Computed values

* one additional Cl atom incorporated in an amorphous TiSi matrix, in one cell, at the highest saddle of the easiest endless path, with nearby atoms Ti 2.22, Ti 2.43, Si 2.53, Ti 2.75 Å away, without zero-point energy: RPBE on rescaled r²SCAN geometries (remark: not checked against measurements; a saddle's energy may be too low, if the glass itself settled; a most stable site has a host atom moved to another place, and a lower one may have been missed; an unconverged hop may be higher; for H in metallic glasses such barriers are mostly above the measured ones; a learned potential made the glass) E$_a$,diff 2.08 eV
* one additional O atom incorporated in an amorphous Ni$_{60}$Nb$_{40}$ matrix, in one cell, at the highest saddle of the easiest endless path, with nearby atoms Ni 1.89, Nb 2.02, Nb 2.03, Ni 2.17, Nb 2.29, Nb 2.57 Å away, without zero-point energy: RPBE on rescaled r²SCAN geometries (remark: not checked against measurements; a most stable site has a host atom moved to another place, and a lower one may have been missed; an unconverged hop may be higher; for H in metallic glasses such barriers are mostly above the measured ones; a learned potential made the glass) E$_a$,diff 1.56 eV
* one additional C atom incorporated in an amorphous W$_{64}$B$_{20}$N$_{16}$ matrix, in one cell, at the highest saddle of the easiest endless path, with nearby atoms B 1.68, W 2.02, W 2.08, W 2.22, W 2.35 Å away, without zero-point energy: RPBE on rescaled r²SCAN geometries (remark: not checked against measurements; a site's energy may be too low, if the glass itself settled; a most stable site has a host atom moved to another place, and a lower one may have been missed; for H in metallic glasses such barriers are mostly above the measured ones; a learned potential made the glass) E$_a$,diff 2.67 eV
* one additional Br atom incorporated in an amorphous Ta$_{36}$Si$_{14}$N$_{50}$ matrix, in one cell, at the highest saddle of the easiest endless path, with nearby atoms Si 2.23, Si 2.27, Ta 2.72, Ta 2.88, Ta 3.35, Ta 3.38, Ta 3.40 Å away, without zero-point energy: PBEsol on rescaled r²SCAN geometries (remark: not checked against measurements; a most stable site has a host atom moved to another place, and a lower one may have been missed; one hop may have a higher saddle; an unconverged hop may be higher; for H in metallic glasses such barriers are mostly above the measured ones; a learned potential made the glass) E$_a$,diff 4.11 eV
* one additional F atom incorporated in an amorphous Ta$_4$N matrix, mean of the supercells, without zero-point correction: RPBE on rescaled r²SCAN geometries (remark: not checked against measurements; a most stable site has a host atom moved to another place, and a lower one may have been missed; for H in metallic glasses such barriers are mostly above the measured ones; a learned potential made the glass) E$_a$,diff 2.07 eV
* one additional Ar atom incorporated in an amorphous TiSi matrix, in one cell, at the highest saddle of the easiest endless path, with nearby atoms Ti 2.34, Ti 2.40, Ti 2.45, Si 2.68 Å away, without zero-point energy: RPBE on rescaled r²SCAN geometries (remark: not checked against measurements; a site's energy may be too low, if the glass itself settled; a most stable site has a host atom moved to another place, and a lower one may have been missed; the chain of hops may not join up in DFT; for H in metallic glasses such barriers are mostly above the measured ones; a learned potential made the glass) E$_a$,diff 2.95 eV
* an extra S atom in amorphous MoN, mean over cells, without zero-point energy: RPBE on rescaled r²SCAN geometries (remark: not checked against measurements; a most stable site has a host atom moved to another place, and a lower one may have been missed; an unconverged hop may be higher; leaves out a cell with no converged saddle; for H in metallic glasses such barriers are mostly above the measured ones; a learned potential made the glass) E$_a$,diff 3.31 eV
* one additional F atom incorporated in an amorphous W$_{64}$B$_{20}$N$_{16}$ matrix, one cell, highest saddle on the easiest endless route, nearby W at 2.02, 2.07, 2.31, 2.41 Å, excluding ZPE: r2SCAN (remark: not checked against measurements; a cell of the glass isn't fully settled; the settled glass's own saddles weren't calculated, which makes the barrier unsure; a most stable site has a host atom moved to another place, and a lower one may have been missed; an unconverged hop may be higher; for H in metallic glasses such barriers are mostly above the measured ones; a learned potential made the glass) E$_a$,diff 2.71 eV
* one additional C atom incorporated in an amorphous Ru$_{72}$B$_{28}$ matrix, mean of the supercells, without zero-point correction: RPBE on rescaled r²SCAN geometries (remark: not checked against measurements; a site's energy may be too low, if the glass itself settled; a most stable site has a host atom moved to another place, and a lower one may have been missed; for H in metallic glasses such barriers are mostly above the measured ones; a learned potential made the glass) E$_a$,diff 1.55 eV
* one additional Br atom incorporated in an amorphous Ta$_2$N matrix, in one cell, at the highest saddle of the easiest endless path, with nearby atoms Ta 2.42, Ta 2.43, Ta 2.56, N 2.66, Ta 2.67, N 2.72, N 2.73, Ta 2.76, Ta 2.95 Å away, without zero-point energy: PBEsol on rescaled r²SCAN geometries (remark: not checked against measurements; a most stable site has a host atom moved to another place, and a lower one may have been missed; an unconverged hop may be higher; for H in metallic glasses such barriers are mostly above the measured ones; a learned potential made the glass) E$_a$,diff 4.29 eV
* one additional O atom incorporated in an amorphous TaB$_2$ matrix, in one cell, at the highest saddle of the easiest endless path, with nearby atoms Ta 1.98, Ta 2.00, Ta 2.04, B 2.07, B 2.10 Å away, without zero-point energy: PBEsol on rescaled r²SCAN geometries (remark: not checked against measurements; a saddle's energy may be too low, if the glass itself settled; a most stable site has a host atom moved to another place, and a lower one may have been missed; for H in metallic glasses such barriers are mostly above the measured ones; a learned potential made the glass) E$_a$,diff 2.74 eV
* one additional Cl atom incorporated in an amorphous Mo$_2$C matrix, mean of the supercells, without zero-point correction: PBEsol on rescaled r²SCAN geometries (remark: not checked against measurements; a site's energy may be too low, if the glass itself settled; a most stable site has a host atom moved to another place, and a lower one may have been missed; an unconverged hop may be higher; the glass itself settled at a site, which makes this unsure; for H in metallic glasses such barriers are mostly above the measured ones; a learned potential made the glass) E$_a$,diff 3.33 eV